amorphous phase of InGaZnO₄ (270 K/ps quench), Ga atom (bonded to 4 O; 3.26 Å from the defect) at an O vacancy (charge +2; the missing O was bonded to 1 In and 3 Zn; nearest metals Zn at 1.9 Å, Zn at 2.1 Å, In at 2.6 Å, Zn at 2.9 Å and Ga at 3.3 Å) / r²SCAN (remark: not checked against measurements; a learned potential made the glass; includes a lasting rearrangement of the glass; without the cell's charged background, about 0.2 eV higher per unit of positive charge; with the core hole its sign may differ) / Ga 1s XPS binding energy shift (initial-state approximation) referenced to the mean of all Ga sites in the defect-free film: 0.03 eV / ΔE_B(Ga 1s, initial state) with respect to the same site in the defect-free cell: -0.35 eV